| compound | case | functional | remark | result |
|---|---|---|---|---|
| H-elimination step cyclo[CH(O)CHCHCHCHCH]* → cyclo[CCHCH(O)CHCHCH]* + H* on an Mo(321) slab | - | harmonic transition-state theory on rev-vdW-DF2 | this method missed its lab check on barriers | log10 of the forward rate constant in s⁻¹ (200 °C) 2.6; log10 of the forward rate constant in s⁻¹ (300 °C) 4.4; log10 of the forward rate constant in s⁻¹ (400 °C) 5.7; log10 of the backward rate constant in s⁻¹ (300 °C, per site at unit coverages) 2.6 |
| reaction Ir(hfac)* + O* → Ir(CF3C(O)CC(CF3)O)* + OH* on Ir(111) | hfac: hexafluoroacetylacetonate | harmonic transition-state theory on r²SCAN+rVV10//rev-vdW-DF2 | the same calculation in rev-vdW-DF2 missed its lab check on barriers; the barrier may be too low, as DFT didn't follow the whole path | log10 of the forward rate constant in s⁻¹ (200 °C, per site at unit coverages) -4.9; log10 of the forward rate constant in s⁻¹ (300 °C, per site at unit coverages) -1.8; log10 of the forward rate constant in s⁻¹ (400 °C, per site at unit coverages) 0.3; log10 of the backward rate constant in s⁻¹ (300 °C, per site at unit coverages) -2.2 |
| surface reaction CH₃NC(CH₃)O(ads) + O(ads) → CH₃C(O)NCH₂(ads) + OH(ads) on Ru(0001) | - | harmonic transition-state theory on optB88-vdW//rev-vdW-DF2 | the same calculation in rev-vdW-DF2 missed its lab check on barriers | log10 of the forward rate constant in s⁻¹ (200 °C, per site at unit coverages) -2.1; log10 of the forward rate constant in s⁻¹ (300 °C, per site at unit coverages) 0.5; log10 of the forward rate constant in s⁻¹ (400 °C, per site at unit coverages) 2.3; log10 of the backward rate constant in s⁻¹ (300 °C, per site at unit coverages) 4.1 |
| the reaction CHCHCHCHCHCH* → CHCHCHCHCHC* + H* on Rh(111) | - | harmonic transition-state theory on r²SCAN+rVV10//rev-vdW-DF2 | the same calculation in rev-vdW-DF2 missed its lab check on barriers; the slab's lower magnetic state isn't used | log10 of the forward rate constant in s⁻¹ (200 °C) 11.0; log10 of the forward rate constant in s⁻¹ (300 °C) 11.4; log10 of the forward rate constant in s⁻¹ (400 °C) 11.7; log10 of the backward rate constant in s⁻¹ (300 °C, per site at unit coverages) 7.6 |
| ligand-loss step Al(N(CH₃)₂)3F(ad) → Al(N(CH₃)₂)2F(ad) + N(CH₃)₂(ad) on the Al-terminated Al₃Ta(110) slab | - | harmonic transition-state theory on optB88-vdW//rev-vdW-DF2 | the same calculation in rev-vdW-DF2 missed its lab check on barriers; the barrier may be too low, as DFT didn't follow the whole path | log10 of the forward rate constant in s⁻¹ (200 °C) 10.1; log10 of the forward rate constant in s⁻¹ (300 °C) 10.6; log10 of the forward rate constant in s⁻¹ (400 °C) 11.0; log10 of the backward rate constant in s⁻¹ (300 °C, per site at unit coverages) 2.2 |
| dissociation of adsorbed SiClN(CH₃)₂ into SiN(CH₃)₂* and Cl* on Si-terminated NiSi₂(111) | - | harmonic transition-state theory on optB88-vdW//rev-vdW-DF2 | the same calculation in rev-vdW-DF2 missed its lab check on barriers | log10 of the forward rate constant in s⁻¹ (200 °C) 9.0; log10 of the forward rate constant in s⁻¹ (300 °C) 9.9; log10 of the forward rate constant in s⁻¹ (400 °C) 10.6; log10 of the backward rate constant in s⁻¹ (300 °C, per site at unit coverages) 7.7 |
| reaction Al(CH3CH(CH3)O)(N(CH3)2)* → Al(CH3CH(CH3)O)* + N(CH3)2* on Al-terminated γ-TiAl(110) | - | harmonic transition-state theory on rev-vdW-DF2 | this method missed its lab check on barriers | log10 of the forward rate constant in s⁻¹ (200 °C) 2.8; log10 of the forward rate constant in s⁻¹ (300 °C) 4.8; log10 of the forward rate constant in s⁻¹ (400 °C) 6.2; log10 of the backward rate constant in s⁻¹ (300 °C, per site at unit coverages) 8.9 |